DFT results

Compound  Symmetry  Functional  Remark  E_form [eV atom⁻¹]
Y2ScAlS6  R3  r²SCAN  -  -2.03
CaLaRuCu  Amm2  MACE-MPA-0 (machine-learned potential)  -  -0.13
Zr3TiO  Pm-3m  BLYP  doubtful: it includes the strain energy of another functional's geometry  -1.11
TiGaB  P-6m2  HSE  -  -0.30
W3Hg  Pm-3n  r²SCAN  -  0.65
Ag2CdGeS2Te2  Fmm2  PET-MAD-S 1.6 (machine-learned potential)  -  -0.30
Ti2Co3Al  P4/mmm  GGA-PBEsol  -  -0.50
Mo5Ir  Cmmm  GGA-PBEsol  -  0.09
BaSr3Te4  Cmmm  PET-MAD-S 1.6 (machine-learned potential)  -  -2.09
CsSbS2  R3m  GGA-PBEsol  -  -0.70
HfZr2S6  P-31m  DFT-LDA  doubtful: it includes the strain energy of another functional's geometry  -1.68
PdSnSe2  R-3m  GGA-PBEsol  -  -0.34